First-principles data

According to r2SCAN+rVV10, α-quartz SiO2(0001) with 9.7 F per nm², after replacing 4.2 O per nm² by 2 F each (1.44 nm² cell) (remark: from a provisional projection) has a mean ICOHP for F-Si pairs where the added F binds to 1 Si of -9.17 eV and an ICOBI bond index of the F–Si bonds, averaged over added F with Si coordination number 1 of 0.68.